Simulation summary

Task: estimate the ωB97X-D3(BJ) result for gaseous WCl4(NH2)⁻ (triplet, anion of: amidotetrachlorotungsten).
Answer: Hirshfeld charge on the W atom 0.36 e, least positive Hirshfeld charge on one Cl atom -0.36 e, most positive Hirshfeld charge on one Cl atom -0.26 e, Hirshfeld charge on the amido ligand -0.11 e, Hirshfeld spin population on the W atom 1.60 and lowest Hirshfeld spin population on one Cl atom 0.07

Task: estimate the ωB97X-D3(BJ) result for gaseous W(CO)(NH3)⁻ (quartet, anion of: ammine(carbonyl)tungsten).
Answer: Hirshfeld charge on the W atom -0.45 e, Hirshfeld charge on the carbonyl ligand -0.50 e, Hirshfeld charge on the ammine ligand -0.05 e, Hirshfeld spin population on the W atom 3.08, Hirshfeld spin population on the carbonyl ligand 0.08 and Hirshfeld spin population on the ammine ligand -0.16

Task: estimate the ωB97X-D3(BJ) result for gaseous W(N2)⁺ (sextet, cation of: (dinitrogen)tungsten).
Answer: Hirshfeld charge on the W atom 0.76 e, Hirshfeld charge on the dinitrogen ligand 0.24 e, Hirshfeld spin population on the W atom 4.74 and Hirshfeld spin population on the dinitrogen ligand 0.26

Q: What does ωB97X-D3(BJ) give for gaseous W(NH2)⁺ (quintet, cation of: amidotungsten)?
A: The Hirshfeld charge on the W atom is 0.85 e, the Hirshfeld charge on the amido ligand is 0.15 e, the Hirshfeld spin population on the W atom is 3.99 and the Hirshfeld spin population on the amido ligand is 0.01.

Q: What does ωB97X-D3(BJ) give for gaseous W(CO)(NH3)⁺ (sextet, cation of: ammine(carbonyl)tungsten)?
A: The Hirshfeld charge on the W atom is 0.46 e, the Hirshfeld charge on the carbonyl ligand is 0.14 e, the Hirshfeld charge on the ammine ligand is 0.39 e, the Hirshfeld spin population on the W atom is 4.51, the Hirshfeld spin population on the carbonyl ligand is 0.39 and the Hirshfeld spin population on the ammine ligand is 0.10.

Q: What does ωB97X-D3(BJ) give for gaseous WOCl4(NHMe2) (name: tetrachloro(dimethylamine)oxotungsten)?
A: The Hirshfeld charge on the W atom is 0.64 e, the Hirshfeld charge on the O atom is -0.23 e, the least positive Hirshfeld charge on one Cl atom is -0.15 e, the most positive Hirshfeld charge on one Cl atom is -0.13 e and the Hirshfeld charge on the dimethylamine ligand is 0.16 e.

Task: estimate the ωB97X-D3(BJ) result for gaseous WHCl⁻ (sextet, anion of: chlorohydridotungsten).
Answer: Hirshfeld charge on the W atom -0.27 e, Hirshfeld charge on the H atom -0.25 e, Hirshfeld charge on the Cl atom -0.47 e, Hirshfeld spin population on the W atom 4.77, Hirshfeld spin population on the H atom 0.08 and Hirshfeld spin population on the Cl atom 0.14

Task: estimate the ωB97X-D3(BJ) result for gaseous WSF⁺ (triplet, cation of: fluorosulfidotungsten).
Answer: Hirshfeld charge on the W atom 0.98 e, Hirshfeld charge on the S atom 0.13 e, Hirshfeld charge on the F atom -0.11 e, Hirshfeld spin population on the W atom 2.06, Hirshfeld spin population on the S atom -0.13 and Hirshfeld spin population on the F atom 0.07

Task: estimate the ωB97X-D3(BJ) result for gaseous WF4Cl2⁺ (doublet, cation of: dichlorotetrafluorotungsten).
Answer: Hirshfeld charge on the W atom 0.99 e, least positive Hirshfeld charge on one F atom -0.10 e, most positive Hirshfeld charge on one F atom -0.07 e, Hirshfeld charge on each Cl atom 0.18 e, Hirshfeld spin population on the W atom 0.00 and Hirshfeld spin population on each F atom 0.00

Q: What does ωB97X-D3(BJ) give for gaseous WCpH (name: (cyclopentadienyl)hydridotungsten)?
A: The Hirshfeld charge on the W atom is 0.31 e, the Hirshfeld charge on the cyclopentadienyl ligand is -0.13 e, the Hirshfeld charge on the lone H on the central W is -0.18 e, the Hirshfeld spin population on the W atom is 1.74, the Hirshfeld spin population on the cyclopentadienyl ligand is 0.25 and the Hirshfeld spin population on the lone H on the central W is 0.01.

Task: estimate the ωB97X-D3(BJ) result for gaseous WCl2Br2⁻ (quartet, anion of: dibromodichlorotungsten).
Answer: Hirshfeld charge on the W atom 0.22 e, Hirshfeld charge on each Cl atom -0.30 e, Hirshfeld charge on each Br atom -0.31 e, Hirshfeld spin population on the W atom 2.44, Hirshfeld spin population on each Cl atom 0.14 and Hirshfeld spin population on each Br atom 0.14

Q: What does ωB97X-D3(BJ) give for gaseous WOBr2⁺ (doublet, cation of: dibromooxotungsten)?
A: The Hirshfeld charge on the W atom is 0.84 e, the Hirshfeld charge on the O atom is -0.17 e, the Hirshfeld charge on each Br atom is 0.16 e, the Hirshfeld spin population on the W atom is 0.98, the Hirshfeld spin population on the O atom is -0.02 and the Hirshfeld spin population on each Br atom is 0.02.

Q: What does ωB97X-D3(BJ) give for gaseous WH6⁻ (doublet, anion of: tungsten hexahydride)?
A: The Hirshfeld charge on the W atom is 0.02 e, the least positive Hirshfeld charge on one H atom is -0.20 e, the most positive Hirshfeld charge on one H atom is -0.16 e, the Hirshfeld spin population on the W atom is 0.94, the lowest Hirshfeld spin population on one H atom is 0.00 and the highest Hirshfeld spin population on one H atom is 0.02.

Q: What does ωB97X-D3(BJ) give for gaseous WF5(SH) (name: pentafluoro(sulfanyl)tungsten)?
A: The Hirshfeld charge on the W atom is 0.88 e, the least positive Hirshfeld charge on one F atom is -0.19 e, the most positive Hirshfeld charge on one F atom is -0.15 e and the Hirshfeld charge on the sulfanyl ligand is -0.02 e.

Task: estimate the ωB97X-D3(BJ) result for gaseous WOCl4(OMe2)⁻ (doublet, anion of: tetrachloro(dimethyl ether)oxotungsten).
Answer: Hirshfeld charge on the W atom 0.48 e, Hirshfeld charge on the lone O on the central W -0.31 e, Hirshfeld charge on each Cl atom -0.29 e, Hirshfeld charge on the dimethyl ether ligand 0.00 e, Hirshfeld spin population on the W atom 0.81 and Hirshfeld spin population on the lone O on the central W -0.04

Q: What does ωB97X-D3(BJ) give for gaseous WO2(OH) (name: hydroxodioxotungsten)?
A: The Hirshfeld charge on the W atom is 0.82 e, the Hirshfeld charge on each lone O on the central W is -0.35 e, the Hirshfeld charge on the hydroxo ligand is -0.11 e, the Hirshfeld spin population on the W atom is 0.98, the Hirshfeld spin population on each lone O on the central W is 0 and the Hirshfeld spin population on the hydroxo ligand is 0.01.